First-principles data

According to r²SCAN, monoclinic GaIn2BN4 in Pm has a calculated energy band gap of 1.08 eV.